Simulation summary

[r²SCAN+rVV10] Rb5LiBi2 in P63/mmc: electrons per atom (filled shells, Rb 4p) = 6.0, band centre from the valence band top (filled shells, Rb 4p) = -12.25 eV, electrons per atom (filled shells, Bi 6s) = 1.8, band centre from the valence band top (filled shells, Bi 6s) = -9.11 eV, electrons per atom (filled shells, Bi 6p) = 4.7, band centre from the valence band top (filled shells, Bi 6p) = -0.49 eV
[r²SCAN+rVV10] Y₆PtSb₂ in P6̄2m, #189: electrons per atom (filled shells, Y 4d) = 2.1, band centre from the Fermi level (filled shells, Y 4d) = -1.96 eV, electrons per atom (filled shells, Pt 5d) = 8.9, band centre from the Fermi level (filled shells, Pt 5d) = -3.66 eV, electrons per atom (filled shells, Sb 5s) = 1.5, band centre from the Fermi level (filled shells, Sb 5s) = -9.93 eV
[r²SCAN] Li₂Sc(HPO₄)(PO₄) in P2₁, #4: electrons per atom (filled shells, Sc 3d) = 1.1, band centre from the valence band top (filled shells, Sc 3d) = -3.33 eV, electrons per atom (filled shells, H 1s) = 0.4, band centre from the valence band top (filled shells, H 1s) = -7.75 eV, electrons per atom (filled shells, P 3p) = 1.1, band centre from the valence band top (filled shells, P 3p) = -4.85 eV
[r²SCAN] ordered BaGa₀.₅Al₁.₅ in Pmm2, #25: electrons per atom (filled shells, Al 3p) = 2.6, band centre from the Fermi level (filled shells, Al 3p) = -1.91 eV
[r²SCAN] Sc₃Zr₂Sb₃ in P6₃/mcm, #193: electrons per atom (filled shells, Sb 5p) = 3.8, band centre from the Fermi level (filled shells, Sb 5p) = -3.56 eV
[r²SCAN] Sr₆Ag₂Au in P2₁/c, #14: electrons per atom (filled shells, Ag 4d) = 9.9, band centre from the Fermi level (filled shells, Ag 4d) = -4.91 eV, electrons per atom (filled shells, Au 5d) = 9.9, band centre from the Fermi level (filled shells, Au 5d) = -5.07 eV
[r²SCAN+rVV10] C₁₃H₁₂N₂O₄ in P2₁, #4: electrons per atom (filled shells, N 2p) = 3.8, band centre from the valence band top (filled shells, N 2p) = -3.86 eV
[r²SCAN] Sr5Au2Bi in I4/mcm: electrons per atom (filled shells, Au 5d) = 9.8, band centre from the Fermi level (filled shells, Au 5d) = -4.78 eV, electrons per atom (filled shells, Bi 6s) = 1.9, band centre from the Fermi level (filled shells, Bi 6s) = -10.85 eV, electrons per atom (filled shells, Bi 6p) = 4.9, band centre from the Fermi level (filled shells, Bi 6p) = -2.40 eV